Computed values

When a nanosheet of CoAlCl6 is calculated with HISS, the ionization energy is 9.15 eV.
We ran r2SCAN meta-GGA on a nanosheet of SnPS3 (R-3) (3-layer stack) and found that its ionization energy is 5.84 eV.
When ZnTiO3 (0 1 0) (Cmc21) (20.5 Å thick) is calculated with r2SCAN+rVV10, the ionization energy is 6.51 eV.
When the (001) surface of TiMnO4 (P2/c) (7.3 Å film) is calculated with DFT-LDA (remark: not the ground state), the ionization energy is 6.38 eV.